According to DFT (LDA), the (100) facet of TaRuCo2 [I4/mmm] (7.4 Å slab) has a work function of 4.4 eV. According to optB88-vdW, the (100) facet of Hf5CN4 [C2/m] (18.5 Å slab) has a work function of 4.1 eV.